DFT results

amorphous SiO2 (OSiMe3: 2.1 nm⁻², OH: 2.1 nm⁻²), N atom (in C5H9N2, which has no bond to the surface; bonded to 3 C; one of 2 alike) of reacted 1,3-dimethylimidazol-2-ylidene (turned into C5H9N2 (with H from the slab, with no bond to the surface)), adsorption density 0.69 nm⁻² / r2SCAN ΔSCF on r2SCAN+rVV10 geometries (remark: not checked against measurements; one small patch, and a learned potential made the glass; the surface is metastable, as it has a lower form; other products may be lower) / N 1s CLS relative to N with 3 C neighbors in the gaseous NHC IMe: 1.33 eV / initial-state part of the N 1s shift (relative to N bonded to 3 C in gaseous IMe): 2.13 eV / final-state (screening) part of the N 1s shift (relative to N bonded to 3 C in gaseous IMe): -0.80 eV
hexagonal BN, Mg–Mg defect pair (Mg_B–Mg_B), at the measured lattice, charge 0, atom: N with 1 B at 1.46 Å, 1 N at 1.57 Å and 2 Mg at 2.03 to 2.08 Å, 1.0 Å from the defect / PBEsol ΔSCF on r2SCAN geometries (remark: such values missed their lab check) / ΔEB(N 1s) relative to the perfect crystal: 0.05 eV
adsorbate-free Cu (111) facet, N atom (bonded to 2 C and Si, and to Cu of the surface) of intact adsorbed SiH2(NEt2)2, adsorption density 0.67 nm⁻² / r2SCAN ΔSCF on r2SCAN+rVV10 geometries (remark: not checked against measurements) / core-level N 1s binding-energy shift (relative to N bonded to 2 C and Si in gaseous SiH2(NEt2)2, after adding the adsorbate-free surface's work function): -0.06 eV / initial-state part of the N 1s shift (relative to N bonded to 2 C and Si in gaseous SiH2(NEt2)2, after adding the adsorbate-free surface's work function): 2.38 eV / final-state (screening) part of the N 1s shift (relative to N bonded to 2 C and Si in gaseous SiH2(NEt2)2, after adding the adsorbate-free surface's work function): -2.44 eV
Si3N4 on the polar faces of GaN, N atom (bonded to 2 Si at 1.73 to 1.74 Å and 1 Ga at 1.88 Å; 0.0 Å from the defect's centre; 1.1 Å into the amorphous Si3N4 from the interface at the Ga face (0001) of GaN) at an N dangling bond (backed by two Si and one Ga) (charge -1; 1.1 Å into the amorphous Si3N4 from the interface at the Ga face (0001) of GaN) in a stack / PBEsol ΔSCF on HSE06 geometries (remark: atoms' shifts narrowly missed their lab check; one small model of the interface) / XPS binding-energy shift of N 1s from the same atom's defect-free value: -2.13 eV / N 1s initial-state shift referenced to the same atom without the defect: -1.91 eV / final-state (screening) contribution to the N 1s binding energy shift relative to the same atom in the defect-free structure: -0.22 eV
Mo(110), with half a layer of O in threefold hollows (2×1), N atom (in C9H17HfN2; bonded to 2 C and Hf, and to Mo of the surface) of reacted HfCp(NMe2)3 (split into C9H17HfN2 (on Mo and O) and C2H6N (on Mo)), coverage 0.89 per nm² / RPBE ΔSCF on r2SCAN+rVV10 geometries (remark: not checked against measurements; other products may be lower) / core-level N 1s binding-energy shift (relative to N bonded to 2 C and Hf in gaseous HfCp(NMe2)3, a mean over 3 such atoms, after adding the adsorbate-free surface's work function): 0.30 eV
Si3N4/Al0.25Ga0.75N stack with interfaces on the polar Al0.25Ga0.75N faces, N atom (bonded to 1 H at 1.03 Å, 2 Si at 1.90 to 1.91 Å and 1 Ga at 2.12 Å; 4.0 Å from the defect's centre; 1.4 Å into the amorphous Si3N4 from the interface at the metal face (0001) of Al0.25Ga0.75N) at a Ga dangling bond (backed by three N) (charge +1; 1.1 Å into the Al0.25Ga0.75N from the interface at the metal face (0001) of Al0.25Ga0.75N) in a stack / r2SCAN ΔSCF on HSE06 geometries (remark: atoms' shifts narrowly missed their lab check; one small model of the interface) / XPS binding-energy shift of N 1s from the same atom's defect-free value: 0.47 eV
AlN(0001) surface with 3/4 of the topmost Al atoms terminated by OH and the remaining 1/4 by H2O, N atom (in C8H26HfN4; bonded to 2 C and Hf; one of 2 alike) of reacted Hf(NMe2)4 (turned into C8H26HfN4 (with H2 from the slab, on O)), adsorption density 1.00 nm⁻² / r2SCAN ΔSCF on r2SCAN+rVV10 geometries (remark: not checked against measurements; the slab has an unscreened polarization field; the surface is metastable, as it has a lower form; other products may be lower) / N 1s XPS chemical shift vs. N bonded to 2 C and one Hf in gaseous tetrakis(dimethylamido)hafnium: 0.68 eV / initial-state N 1s binding energy shift (vs. N bound to 2 C and Hf in gaseous TDMAH): 1.59 eV / final-state relaxation part of the N 1s chemical shift relative to N bonded to 2 C and one Hf in an isolated Hf(NMe2)4 molecule: -0.91 eV
(0001)-oriented β-Si3N4 with surface concentrations of 6.0 × 10¹⁴ NH2/cm² and 6.0 × 10¹⁴ NH/cm², N atom (in C7H13N2Zr; bonded to 2 C and Zr; accepting an H bond from N) of the adsorbed product of the step N-Zr(C5H5)(NMe2)2* + NH3 → N-Zr(C5H5)(NH2)(NMe2)* + HNMe2 (earlier: ZrCp(NMe2)3 binds at N-H and loses NMe2 as HNMe2), adsorption density 0.67 nm⁻² / r2SCAN ΔSCF on r2SCAN+rVV10 geometries (remark: not checked against measurements; the product may have lower forms) / N 1s CLS relative to gas-phase ZrCp(NMe2)3 reference (N bonded to 2 C and Zr, mean over 3 atoms): -1.03 eV / initial-state part of the N 1s shift (relative to N bonded to 2 C and Zr in gaseous ZrCp(NMe2)3, a mean over 3 such atoms): -0.29 eV / final-state (screening) part of the N 1s shift (relative to N bonded to 2 C and Zr in gaseous ZrCp(NMe2)3, a mean over 3 such atoms): -0.74 eV
4H-SiC in P63mc, N on C's site next to Sc on Si's site, 4H polytype, charge 0, on the C site with 4 Si at 1.88 to 1.90 Å and the Si site with 4 C at 1.88 to 1.89 Å, atom: N with 3 Si at 1.83 Å and 1 Sc at 2.11 Å, part of the defect / PBEsol ΔSCF on r2SCAN geometries (remark: such values missed their lab check) / N 1s XPS chemical shift vs. N on the C site (q = +1): -1.13 eV
hydroxylated m-HfO2(-111) surface with terminal OH, bridging OH and H2O coverages of 2.3, 2.3 and 2.3 nm⁻², N atom (in C4H12NSi; bonded to 2 C and Si, and to Hf of the surface) of the adsorbed product of the step O-H* + SiH2(NEt2)2 → O-SiH2(NEt2)* + HNEt2, adsorption density 0.76 nm⁻² / r2SCAN ΔSCF on r2SCAN+rVV10 geometries (remark: not checked against measurements; the product may have lower forms) / ΔEB(N 1s) vs. N bonded to 2 C and Si in gas-phase SiH2(NEt2)2: -0.02 eV / initial-state part of the N 1s shift (relative to N bonded to 2 C and Si in gaseous SiH2(NEt2)2): 1.18 eV / final-state (screening) part of the N 1s shift (relative to N bonded to 2 C and Si in gaseous SiH2(NEt2)2): -1.20 eV
Ru(0001) surface with a monolayer of hydrogen adsorbed at fcc hollow sites, N atom (in C16H40N4Ta, which has no bond to the surface; bonded to 2 C and Ta; one of 2 alike) of reacted Ta(NtBu)(NEt2)3 (turned into C16H40N4Ta (with H from the slab, with no bond to the surface)), adsorption density 0.63 nm⁻² / RPBE ΔSCF on r2SCAN+rVV10 geometries (remark: not checked against measurements; other products may be lower; the hole is probably overscreened in this small cell; a charge-transfer final state, so the main line may lie higher) / core-level N 1s binding-energy shift (relative to N bonded to 2 C and Ta in gaseous Ta(NtBu)(NEt2)3, after adding the adsorbate-free surface's work function): 0.92 eV
adsorbate-free Ir (111) facet, N atom (bonded to 2 C and Ta) of intact adsorbed Ta(NtBu)(NEt2)3, adsorption density 0.63 nm⁻² / RPBE ΔSCF on r2SCAN+rVV10 geometries (remark: not checked against measurements) / core-level N 1s binding-energy shift (relative to N bonded to 2 C and Ta in gaseous Ta(NtBu)(NEt2)3, after adding the adsorbate-free surface's work function): 0.40 eV
Si(100)(2×1) with 0.5 ML OH and 0.5 ML H paired on each dimer, with OH confined to one side of the row, N atom (bonded to 2 C and Hf; one of 4 alike) of intact adsorbed Hf(NEtMe)4, adsorption density 0.42 nm⁻² / PBEsol ΔSCF on r2SCAN+rVV10 geometries (remark: not checked against measurements; the surface is metastable, as it has a lower form; at best metastable, as a reacted form is lower) / N 1s BE shift with respect to N attached to 2 C and one Hf in gas-phase tetrakis(ethylmethylamino)hafnium: -0.42 eV
(001)Si/Si4O5N2 structure, added N atom (bonded to 1 H at 1.02 Å and 2 Si at 1.69 to 1.74 Å; 0.2 Å into the amorphous Si4O5N2 from the interface) at an O vacancy with added NH (charge 0; 0.2 Å into the amorphous Si4O5N2 from the interface) in a stack / HSE06 ΔSCF (remark: atoms' shifts narrowly missed their lab check; one small model of the interface) / N 1s BE shift (reference: mean peak position inside the amorphous Si4O5N2, defect absent): -0.60 eV
hydroxylated monoclinic ZrO2(-111), with 4.5 bridging OH per nm², N atom (bonded to 2 N, and to Zr of the surface) of intact adsorbed benzotriazole, coverage 0.75 per nm² / r2SCAN ΔSCF on r2SCAN+rVV10 geometries (remark: not checked against measurements; at best metastable, as a reacted form is lower; a bond of the surface opens) / core-level N 1s binding-energy shift (relative to N bonded to 2 N in gaseous benzotriazole): -0.56 eV / initial-state part of the N 1s shift (relative to N bonded to 2 N in gaseous benzotriazole): 0.76 eV / final-state (screening) part of the N 1s shift (relative to N bonded to 2 N in gaseous benzotriazole): -1.32 eV
rhombohedral LaAlO3 in R-3c, N on O's site next to N on O's site, charge 0, atom: N with 1 N at 1.67 Å, 1 Al at 1.86 Å and 4 La at 2.35 to 3.25 Å, part of the defect / PBEsol ΔSCF on r2SCAN geometries (remark: such values missed their lab check) / N 1s XPS chemical shift vs. N on the O site (q = -1): 1.98 eV
(0001)-oriented α-Al2O3 with its surface hydroxylated to 15.3 bridging OH per nm², N atom (bonded to 2 C and Ga; accepting an H bond from O; one of 3 alike) of intact adsorbed Ga(NMe2)3, adsorption density 0.73 nm⁻² / PBEsol ΔSCF on r2SCAN+rVV10 geometries (remark: not checked against measurements) / core-level N 1s binding-energy shift (relative to N bonded to 2 C and Ga in gaseous Ga(NMe2)3): -1.24 eV
wurtzite GaN in P6_3mc, Li–Li defect pair (Li_Ga–Li_i), charge -1, atom: N with 3 Ga at 1.90 to 1.92 Å and 2 Li at 1.90 to 2.23 Å, 1.9 Å from the defect / PBEsol ΔSCF on r2SCAN geometries (remark: such values missed their lab check) / ΔEB(N 1s) relative to the perfect crystal: -1.04 eV
SiO2/Al0.25Ga0.75N stack with interfaces on the polar Al0.25Ga0.75N faces, N atom (bonded to 1 Al at 1.93 Å, 1 Si at 1.97 Å and 3 Ga at 1.97 to 2.31 Å; bonded to the added Si; 3.6 Å into the Al0.25Ga0.75N from the interface at the metal face (0001) of Al0.25Ga0.75N) at a Ga dangling bond (backed by three N) with Si in place of the Ga (charge +2; 1.6 Å into the Al0.25Ga0.75N from the interface at the metal face (0001) of Al0.25Ga0.75N) in a stack / PBEsol ΔSCF on HSE06 geometries (remark: atoms' shifts narrowly missed their lab check; one small model of the interface) / N 1s BE shift (reference: mean line position inside defect-free Al0.25Ga0.75N): 1.38 eV / initial-state contribution to the N 1s core-level shift relative to the mean line position inside defect-free Al0.25Ga0.75N: 1.42 eV / core-hole screening term in the nitrogen 1s photoemission shift from the mean line inside the Al0.25Ga0.75N before the defect is introduced: -0.04 eV
hydroxylated (001) surface of anatase TiO2 with 4.7 terminal OH groups per nm², N atom (bonded to 3 C; one of 2 alike) of intact adsorbed 1,3-dimethylimidazol-2-ylidene, adsorption density 0.78 nm⁻² / PBEsol ΔSCF on r2SCAN+rVV10 geometries (remark: not checked against measurements; the real surface's full reconstruction is left out; at best metastable, as a reacted form is lower) / N 1s CLS relative to N with 3 C neighbors in the gaseous NHC IMe: 0.50 eV
Si0.5Ge0.5(100), with OH on each dimer's Si and H on its Ge, on alternate sides of the row, N atom (in C8H25N4Zr; bonded to H, 2 C and Zr) of reacted Zr(NMe2)4 (turned into C8H25N4Zr (with H from the slab, on O)), coverage 0.82 per nm² / PBEsol ΔSCF on r2SCAN+rVV10 geometries (remark: not checked against measurements; one random arrangement of the alloy; other products may be lower) / N 1s BE shift vs. N bonded to 2 C and Zr in TDMAZ vapor: 1.31 eV
adsorbate-free Ta (110) facet, N atom (in C6H18N3Si; bonded to 2 C and Si, and to Ta of the surface; one of 2 alike) of reacted SiH(NMe2)3 (split into C6H18N3Si (on Ta) and H (on Ta)), adsorption density 0.81 nm⁻² / PBEsol ΔSCF on r2SCAN+rVV10 geometries (remark: not checked against measurements; other products may be lower) / chemical shift ΔEb of the N 1s core level, vacuum-referenced by adding the adsorbate-free surface's work function, relative to N bound to 2 C and Si in an isolated HSi(NMe2)3 molecule: 0.19 eV
bare In0.5Ga0.5As(110), N atom (bonded to 3 H, and to Ga of the surface) of intact adsorbed NH3, coverage 0.69 per nm² / HSE06 ΔSCF on r2SCAN+rVV10 geometries (remark: not checked against measurements; the alloy is an ordered stand-in) / N 1s XPS peak shift in binding energy, referenced to N with 3 bonded H neighbours in NH3 vapour: -0.17 eV
nitrogen-containing SiO2 on the (001) surface of silicon, N atom (bonded to 3 Si at 1.73 to 1.83 Å; 3.2 Å from the defect's centre; 0.3 Å into the amorphous SiO2 from the interface) at a Si dangling bond (backed by three Si) with N in place of the Si (charge 0; 1.8 Å into the Si from the interface) in a stack / r2SCAN ΔSCF on HSE06 geometries (remark: atoms' shifts narrowly missed their lab check; one small model of the interface) / XPS binding-energy shift of N 1s from the same atom's defect-free value: 0.10 eV